First-principles data

compound, space group, theory, result
Bi₂InMg₂, P4/mbm, r2SCAN+rVV10, nearest-neighbour Mg–Bi distance 3.07 Å; nearest-neighbour Mg–In distance 3.43 Å
C₇H₉ClN₄O₄S, P-1, r2SCAN+rVV10, nearest-neighbour H–N distance 1.01 Å; nearest-neighbour C–H distance 1.08 Å; nearest-neighbour C–N distance 1.29 Å; nearest-neighbour O–Cl distance 1.44 Å; nearest-neighbour C–S distance 1.68 Å
La8Ga2Al, C2/m, r²SCAN, nearest-neighbour La–Ga distance 3.12 Å; first-neighbor distance r(La–La) 3.21 Å; nearest-neighbour La–Al distance 3.30 Å
LaInSn2Cl8, P-1, r2SCAN+rVV10, nearest-neighbour Sn–Cl distance 2.53 Å; nearest-neighbour La–Cl distance 2.78 Å; nearest-neighbour In–Cl distance 3.09 Å
AgCrO4, P21/c, r2SCAN+rVV10, nearest-neighbour Cr–O distance 1.61 Å; nearest-neighbour Ag–O distance 2.07 Å
CdCa₃Cl₈, R-3m, r2SCAN+rVV10, nearest-neighbour Cd–Cl distance 2.66 Å; nearest-neighbour Ca–Cl distance 2.71 Å
Ba2SrGe2, C2/c, r²SCAN, first-neighbor distance r(Ge–Ge) 2.60 Å; nearest-neighbour Sr–Ge distance 3.15 Å; nearest-neighbour Ba–Ge distance 3.35 Å
MgPa₂Sb₂N₂, C2/m, r²SCAN, nearest-neighbour Mg–N distance 2.14 Å; nearest-neighbour Pa–N distance 2.24 Å; nearest-neighbour Mg–Sb distance 2.97 Å
Sn₄In₂Zn₂Ba₃, P-3m1, r²SCAN, nearest-neighbour Zn–Sn distance 2.76 Å; nearest-neighbour In–Sn distance 2.89 Å; nearest-neighbour Ba–Sn distance 3.52 Å
Sn₂Ba₆NF, Fm-3m, r2SCAN+rVV10, nearest-neighbour Ba–N distance 2.67 Å; nearest-neighbour Ba–F distance 2.83 Å; nearest-neighbour Ba–Sn distance 3.89 Å
Ba3NiC4, C2/m, r²SCAN, first-neighbor distance r(C–C) 1.30 Å; nearest-neighbour Ni–C distance 1.80 Å; nearest-neighbour Ba–C distance 2.93 Å
Ga₂Sr₃Ge₂, C2/m, r²SCAN, nearest-neighbour Ga–Ge distance 2.52 Å; nearest-neighbour Sr–Ga distance 3.20 Å
Os₂Hg₂O₇ pyrochlore, -, r²SCAN, nearest-neighbour Os–O distance 1.94 Å; nearest-neighbour Hg–O distance 2.23 Å
MnNdB₄, Pbam, r²SCAN, first-neighbor distance r(B–B) 1.72 Å; nearest-neighbour Mn–B distance 2.29 Å; nearest-neighbour Nd–B distance 2.69 Å
BaLaON, Pmc21, r²SCAN, nearest-neighbour La–N distance 2.32 Å; nearest-neighbour La–O distance 2.45 Å; nearest-neighbour Ba–N distance 2.63 Å
CsRe3Se4Br2, P21/c, r2SCAN+rVV10, nearest-neighbour Re–Se distance 2.51 Å; nearest-neighbour Re–Br distance 2.56 Å; nearest-neighbour Cs–Se distance 3.62 Å
C₁₅H₁₄O₄S, P-1, r2SCAN+rVV10, nearest-neighbour C–H distance 1.08 Å; nearest-neighbour C–O distance 1.22 Å; first-neighbor distance r(C–C) 1.38 Å; nearest-neighbour O–S distance 1.45 Å
C₁₆H₁₂F₂N₂O₂, P-1, r2SCAN+rVV10, nearest-neighbour H–N distance 1.01 Å; nearest-neighbour C–H distance 1.08 Å; nearest-neighbour C–N distance 1.16 Å; nearest-neighbour C–O distance 1.23 Å; first-neighbor distance r(C–C) 1.35 Å; nearest-neighbour C–F distance 1.35 Å
Cs3SrMg2H9, P-3m1, r²SCAN, nearest-neighbour Mg–H distance 1.99 Å; nearest-neighbour Sr–H distance 2.44 Å; nearest-neighbour Cs–H distance 3.07 Å
Cs2BeGeO4, Fddd, r²SCAN, nearest-neighbour Be–O distance 1.68 Å; nearest-neighbour Ge–O distance 1.76 Å; nearest-neighbour Cs–O distance 3.20 Å
AuCs₃S₂, R-3c, r2SCAN+rVV10, nearest-neighbour Au–S distance 2.31 Å; nearest-neighbour Cs–S distance 3.49 Å
ZnTlCsF₆, Imma, r²SCAN, nearest-neighbour Zn–F distance 1.94 Å; nearest-neighbour Tl–F distance 2.15 Å; nearest-neighbour Cs–F distance 3.14 Å
Al₅Pt₃Sr₂, Ibam, r²SCAN, nearest-neighbour Pt–Al distance 2.54 Å; nearest-neighbour Sr–Al distance 3.19 Å
Co₂Ba₂F₁₁, P3₂, r2SCAN+U, nearest-neighbour Co–F distance 1.80 Å; first-neighbor distance r(F–F) 1.95 Å; nearest-neighbour Ba–F distance 2.61 Å
SrAl2O4, P6122, r²SCAN, nearest-neighbour Al–O distance 1.75 Å; nearest-neighbour Sr–O distance 2.52 Å
BaAgCrSe3, P21/m, r²SCAN, nearest-neighbour Cr–Se distance 2.50 Å; nearest-neighbour Ag–Se distance 2.60 Å; nearest-neighbour Ba–Se distance 3.27 Å
Au₅Y₄Ba, P4/mmm, r²SCAN, nearest-neighbour Y–Au distance 3.00 Å; nearest-neighbour Ba–Au distance 3.50 Å
Ba8InSn2, Immm, r²SCAN, first-neighbor distance r(Ba–Ba) 3.57 Å; nearest-neighbour Ba–Sn distance 3.66 Å; nearest-neighbour Ba–In distance 3.81 Å
Ca2YAu, P4mm, r²SCAN, nearest-neighbour Y–Au distance 2.99 Å; nearest-neighbour Ca–Au distance 3.23 Å; first-neighbor distance r(Ca–Ca) 3.67 Å
Zn₅Ir₄, I4/mmm, r²SCAN, nearest-neighbour Ir–Zn distance 2.64 Å
AlCo₅, Cmmm, r²SCAN, first-neighbor distance r(Co–Co) 2.40 Å; nearest-neighbour Co–Al distance 2.44 Å
Cr₂TlCl₆, P2₁/m, r2SCAN+U+rVV10, nearest-neighbour Cr–Cl distance 2.37 Å; nearest-neighbour Tl–Cl distance 3.05 Å